DFT results

hexagonal La2O2S (P-3m1), (10-11) surface, 9.3 Å film by LDA → electron affinity 2.27 eV
SnGe<sub>4</sub>C (Cm, monoclinic) by r²SCAN → volume 20.9 Å³ per atom
In<sub>2</sub>GaSb<sub>3</sub> (P3m1, trigonal) by PBEsol → shear modulus (Hill average) 22.68 GPa, Young's modulus (Hill average) 58.26 GPa, elastic constant C11 78.11 GPa, elastic constant C12 29.55 GPa, elastic constant C13 25.77 GPa, elastic constant C33 86.50 GPa
B2 TmZn, (110) surface plane, 4.9 Å film by WC (remark: doubtful: it includes the strain energy of another functional's geometry) → surface energy 1.13 J/m²
LaIrGe (I4<sub>1</sub>md, tetragonal), Pb-on-Ir substitution (Pb<sub>Ir</sub>), 1 in 10 by r²SCAN → density of states within about 0.4 eV of the Fermi level 0.649 states/eV per atom
In3GaSe3S (Cm), sheet, 2 layers by rev-vdW-DF2 (remark: doubtful) → ionization energy 5.86 eV
rock-salt SrTe (Fm-3m), (110) surface, 11.9 Å film by r²SCAN → ionization energy 4.21 eV
Ta2NbWAl12 (Pmmm), Zn substituting for Al (site 1 of 6), 1 in 24 by PBEsol → lattice constant a 3.818 Å, lattice constant b 7.616 Å, lattice constant c 8.450 Å, mean distance from the doped site to its 12 nearest neighbours 2.792 Å, change in volume per atom -0.328 %